{"compound": "tetragonal BiOBr", "system": "geometry optimized at the r²SCAN+rVV10 level", "method": "r²SCAN0", "calculated Eg [eV]": 3.99, "measured": "band gap 2.64 eV (PbFCl type)"}
{"compound": "Cs3As", "space_group": "P6_3cm", "method": "B3LYP", "calculated Eg [eV]": 0.62}
{"compound": "B3 BeSe", "system": "geometry: r2SCAN", "method": "G0W0 from HSE06", "calculated Eg [eV]": 4.42, "measured": "band gap 4.3 eV (adamantine, 300 K)"}
{"compound": "Bi2CdS4", "space_group": "C2/m", "system": "geometry optimized at the r²SCAN+rVV10 level", "method": "B3LYP", "calculated Eg [eV]": 2.37}
{"compound": "Rb2In2(Te4O10)(TeO3)2", "space_group": "P-1", "method": "HSE06", "calculated Eg [eV]": 4.38}
{"compound": "Bi12GeO20", "space_group": "I23", "method": "HSE06", "calculated Eg [eV]": 3.70, "measured": "optical gap 3.0 eV (absorption edge, approximate)"}
{"compound": "O3-LiVO2", "method": "SCAN", "calculated Eg [eV]": 0.55}
{"compound": "K2ZnSn2Se6", "space_group": "P4/ncc", "method": "revPBE+D3", "calculated Eg [eV]": 1.50, "measured": "K2ZnSn2Se6 (tetragonal): band gap 1.71 eV"}